DFT results

Crystal  Symmetry  System  Method  Remark  Result
reaction Mo((CH3)3CN)2Cl2* → Mo((CH3)3CN)Cl2* + (CH3)3CN* on Mo(110)  -  -  rev-vdW-DF2  this method puts whole depositions too far uphill; a bond is so stretched that an adsorbate may be little more than its pieces  reaction energy at infinite separation of the adsorbed species -0.49 eV
CCHCH(O)CHCHC(ads) → CCHCHC(O)CHC(ads) + H(ads) on the Ru(101̄5) surface  -  -  r2SCAN+rVV10//rev-vdW-DF2  not checked against measurements  reaction energy at infinite separation of the adsorbed species -0.80 eV
HF adsorbed on hydroxylated monoclinic ZrO2(-111), with 2.3 terminal OH, 2.3 bridging OH and 2.3 H2O per nm²  -  coverage 0.75 per nm², intact  r2SCAN+rVV10  at best metastable, as a reacted form is lower in r2SCAN+rVV10  surface deformation energy 0.17 eV; adsorbate distortion energy 0.16 eV; adsorbate-surface interaction energy relative to the deformed fragments -1.16 eV; non-local dispersion part of the adsorption energy -0.07 eV; adsorption-induced change in zero-point energy 0.07 eV; harmonic wavenumber of the highest-frequency adsorbate mode 2565 cm⁻¹
YRh₂Si₂  No. 139  monocrystalline with (101) top facet, current flow along [010], zero surface specularity  r2SCAN + a Boltzmann size-effect model  not checked against measurements; its bulk resistivity comes from a calculation that missed its lab check  resistivity at 295 K for a film thickness of 5 nm 46.1 μΩ·cm; resistivity at 295 K for a film thickness of 10 nm 36.2 μΩ·cm; resistivity at 295 K for a film thickness of 20 nm 30.7 μΩ·cm
reaction Si3H8* + F* → SiH3SiH2SiH2* + HF* on IrSi(011)  -  -  non-spin-polarized r2SCAN+rVV10//rev-vdW-DF2 in VASP  the same calculation in rev-vdW-DF2 missed its lab check; these minima needn't be the lowest  E_a (forward, from the last local minimum before the TS) 1.666 eV; activation energy for the back reaction from the local minimum just after the saddle point 0.714 eV
single Cu adatom on bare CoSi2(111), ending in a Si-Co-Si trilayer  -  -  transition-state theory on r2SCAN+rVV10  this method missed its lab check on barriers  per-path rate constant for hopping in the lowest-barrier direction at 25 °C 1.7e-07 s⁻¹; per-path rate constant for hopping in the lowest-barrier direction at 100 °C 0.0017 s⁻¹; per-path rate constant for hopping in the lowest-barrier direction at 250 °C 57 s⁻¹; per-path rate constant for hopping in the lowest-barrier direction at 400 °C 19000 s⁻¹
a free-standing (100) film of 6 cation layers cut from brookite (Pbca) TiO2  -  indexed on a 9.2 × 5.4 × 5.1 Å cell, with 1 × (O added as a peroxide) on each face per 28 Å² cell  PBEsol on r2SCAN+rVV10 geometries  not checked against measurements  surface energy σ (mean of both faces, relative to the crystal and free O2 at 0 K) 1.17 J m⁻²; oxygen adsorption energy E_ads per adatom in the peroxo configuration, with respect to the clean film and O₂ (exothermic if negative) 0.274 eV; absolute vacuum-level difference between the two surfaces 0.01 eV
beta-Si3N4  P63/m  interstitial Pt, charge -1, spin 1/2, about C3h symmetry, nucleus: Si with 4 N at 1.72 to 1.74 Å, 3.97 Å from the atom with the most spin, mean of 6 alike  HSE06 hybrid DFT  this charge is never the stable one  Voronoi atomic spin population ρ 0.003 electrons; p-projected spin magnetization within the atom's PAW sphere 0.001 electrons; d-orbital spin population in the atom's PAW sphere 0.001 electrons
regular Hf-O bond near the interface of HfO2/nitrided SiO2 on Si(001)  -  1.1 Å into the amorphous SiO2 from interface 2, the first interface of SiO2 with HfO2, total charge 0, reaction: Hf-O + H2O → Hf-OH + H-O  HISS + transition-state theory with a kT/h prefactor  one path at one site in one model; no saddle lies above both ends; not checked against measurements  base-10 logarithm of the zero-point-corrected forward rate in s⁻¹ at 125 °C -14.7; base-10 logarithm of the zero-point-corrected forward rate in s⁻¹ at 400 °C -3.2
amorphous InGaZnO4 of low density (5.24 g/cm³)  -  O atom (of a hydroxyl; neighbours Zn at 2.12 Å (which has 4 O), In at 2.29 Å (5 O), In at 2.60 Å (6 O); H at 0.986 Å; 0.99 Å from the defect) at interstitial H (charge +1; as a hydroxyl; nearest metals Zn at 2.6 Å, Zn at 2.6 Å, In at 2.8 Å, In at 2.9 Å and Ga at 3.2 Å)  HSE06 ΔSCF on r2SCAN geometries  a learned potential made the glass; without the cell's charged background, about 0.2 eV higher per unit of positive charge  oxygen 1s core-level binding energy minus its mean value in the film without defects 0.45 eV
gaseous Hf(EtCp)(NMe2)  -  name: (dimethylamido)(ethylcyclopentadienyl)hafnium  PBE0-D3(BJ)//ωB97X-D3(BJ)  not checked against measurements  vertical ionisation energy (VIE) 5.88 eV; adiabatic ionisation potential (AIP) for forming the rearranged cation 5.00 eV; electron affinity (vertical) 0.26 eV; adiabatic electron affinity E_ea 0.31 eV; vertical detachment energy of the anion 0.33 eV
decomposition of chemisorbed or physisorbed SiH₂F to surface-bound SiH₂ and F on Co/Si-terminated CoSi(100)  -  -  RPBE//rev-vdW-DF2  -  barrier height from the adsorbed reactant to the transition state 0.57 eV
O solute at the Σ9 (114)[11̄0] STGB in fcc Cu  -  at interstitial sites, 3.69 atoms nm⁻² of solute  r2SCAN meta-GGA  a lower structure may exist  minimum O-Cu distance 2.04 Å; nearest-neighbour O–O spacing (minimum) 2.53 Å; Q_Bader of solute O -1.12 e; grain boundary expansion relative to the clean boundary, measured along the boundary normal 0.31 Å
polar orthorhombic (space group No. 29) ZrO₂ co-substituted with La (6.25% of cation sites) and Ge (3.12% of cation sites) plus compensating O-site vacancies (1.56% of O sites)  -  zero external stress, single Zr₂₉La₂GeO₆₃ SQS cell, lowest-lying free (unconstrained) switching path found, 32-f.u. cell  DFT-LDA  not checked against measurements; its saddle is one of uniform reversal  ferroelectric switching barrier 17.8 meV per formula unit
TiN(111)–orthorhombic Hf₀.₅Zr₀.₅O₂–TiN(111) sandwich structure with its oxygen content raised by 5.6 atoms/nm²  -  mean line of the regular O atoms 3 to 5.5 Å from the metal in the orthorhombic Hf0.5Zr0.5O2 in a stack  PBEsol ΔSCF on r2SCAN geometries  one small model of the interface; the oxide has a head-to-head domain wall; the oxide's binding energies are probably too high  O 1s core-electron binding energy (CEBE) from the Fermi level, with one-line calibration to experiment 531.77 eV
theta-alumina  No. 12  Hf-on-Al substitution, lowest-energy configuration for each charge state  r2SCAN meta-GGA  not checked against measurements  ε(0/-1) − E_v 5.04 eV; dε(0/-1)/dP, referenced to the VBM 8 meV/GPa; pressure derivative of the (0/-1) level depth below the conduction-band minimum 37 meV/GPa